First-principles data

RbScH2O (P4/mmm) by r2SCAN meta-GGA -> E_f -1.39 eV/atom
URuB4 (Cmmm) by r2SCAN meta-GGA -> E_f -0.58 eV/atom
PbGa2S4 (I4) by r2SCAN+rVV10 -> E_f -0.78 eV/atom
SiOSe (P21/c) by r2SCAN+rVV10 -> E_f -1.68 eV/atom
SrCrF6 (P-1) by r2SCAN+U -> E_f -3.31 eV/atom
cubic BaCl2 by r2SCAN+rVV10 -> E_f -3.01 eV/atom; vs experiment: BaCl2 (Pnma): formation enthalpy = -860.1 kJ/mol, or -2.971 eV/atom (298.15 K)
RbAgSe (Cmcm) by r2SCAN meta-GGA -> E_f -0.79 eV/atom
PaP (Fm-3m) by r2SCAN meta-GGA -> E_f -1.46 eV/atom